Simulation summary

Q: What does MS1 give for ZrCuGaSe₃ (Cmcm) (remark: doubtful: it includes the strain energy of another functional's geometry)?
A: The formation energy is -0.8 eV per atom.

Task: estimate the PBEsol+D3(BJ) result for GaS (C2/m) (remark: doubtful: it includes the strain energy of another functional's geometry).
Answer: formation energy -0.7 eV per atom
Experiment gives GaS (P63/mmc) a formation enthalpy of -1.08 eV/atom (298 K).

Q: What does MACE-MPA-0 (machine-learned potential) give for Al3SbAs2 (Cmcm)?
A: The formation energy is -0.1 eV per atom.

Task: estimate the HSE result for AuAg2S2 (I4/mmm) (remark: doubtful: it includes the strain energy of another functional's geometry).
Answer: formation energy 0.0 eV per atom

Q: What does GGA-PBEsol give for BaPd₂Al₅ (Immm)?
A: The formation energy is -0.6 eV per atom.

Q: What does HSE give for ordered Ba₀.₅Ca₀.₅As (P-6m2) (remark: doubtful: it includes the strain energy of another functional's geometry)?
A: The formation energy is -1.2 eV per atom.

Q: What does r²SCAN give for Co₄Ni₂Cu (P3m1)?
A: The formation energy is 0.0 eV per atom.

Q: What does r²SCAN give for NaMg₂InSe₄ (I-42m)?
A: The formation energy is -1.2 eV per atom.

Task: estimate the r²SCAN result for Ag₃PS₃ (R3c).
Answer: formation energy -0.2 eV per atom

Task: estimate the HSE result for Zr₅Sc₃Pb₈ (Cm) (remark: doubtful: it includes the strain energy of another functional's geometry).
Answer: formation energy -0.3 eV per atom

Task: estimate the optB88-vdW result for Ti₂WCo₃Al₂Ge (Pm) (remark: doubtful: it includes the strain energy of another functional's geometry).
Answer: formation energy -0.3 eV per atom

Q: What does HSE give for Ga₄Al₂PAs₅ (R3)?
A: The formation energy is -0.5 eV per atom.